DFT results

Fe<sub>8</sub>Co<sub>7</sub>Ni (space group R3m, #160); phonons alone in PBEsol, with the spins held in order, at 300 K; phonon-limited electron MFP at 300 K: 51.0 nm; phonon contribution to the electrical resistivity at 300 K: 3.03 μΩ-cm